Calculated properties

| Formula | System | Theory | Remark | Piezoelectric stress constant e33 [C/m2] | Piezoelectric stress constant e31 [C/m2] | Piezoelectric stress constant e32 [C/m2] | Piezoelectric stress constant e15 [C/m2] | Piezoelectric stress constant e24 [C/m2] |
|---|---|---|---|---|---|---|---|---|
| Tb-substituted polar orthorhombic ZrO$_{2}$ with Tb on 18.8% of cation sites and 4.69% of the O sites vacant to compensate it | fully relaxed, one Zr$_{26}$Tb$_{6}$O$_{61}$ special quasirandom structure (SQS), single-domain, x_1 along the long axis and x_3 along P, with P referenced to fluorite | r2SCAN meta-GGA | not checked against measurements; the polar phase is strongly distorted; a more distorted form of the stress-free polar phase is lower | -0.19 | 0.08 | -0.43 | 0.15 | 0.77 |